orthorhombic Mg₃RhGa₂ in #71
functional: r2SCAN+rVV10
atomic volume: 17.7 Å^3/atom

monoclinic Ba₂Cu₃AgO₄ in #12, at 4.5 GPa
functional: PET-OMat-S (machine-learned potential)
lowest Γ-point phonon frequency excluding acoustic modes (imaginary reported as negative): 28.26 cm⁻¹

IrO3 in R-3c
functional: MS-PBEl
DOS within ~0.4 eV of E_F: 0.522 states/eV per atom

orthorhombic dicobalt carbide (Co₂C) in #58, -1.5% biaxial strain in the (001) plane
functional: r2SCAN
DOS within ~0.2 eV of E_F: 0.855 states/eV per atom
strain energy E_s: 5.817 meV atom⁻¹
avg. in-plane stress (+ = tension): -7.210 GPa